Simulation summary

## monoclinic (P21/c) ZrO₂ where La and Ga occupy 3.12% and 3.12% of the cation sites and compensating vacancies occupy 1.56% of the O sites, fully relaxed Zr₃₀LaGaO₆₃ supercell, one special quasi-random structure
r2SCAN results
mean static permittivity (at fixed strain): 20.8
lowest principal static permittivity (at fixed strain): 17.6
middle principal static permittivity (at fixed strain): 21.8
highest principal static permittivity (at fixed strain): 23.0